HISS predicts that an O vacancy near the interface of amorphous Al2O3 on ZnO(11-20) (0.5 Å into the ZnO from interface 1, at a site bonded to 1 Al + 3 Zn) (remark: one site in one model; a metastable level in HSE06; the same calculation in HSE06 missed its lab check) has a transition level above valence band of ZnO (+2/+1) of 2.92 eV and a transition level above valence band of ZnO (+1/0) of 2.56 eV.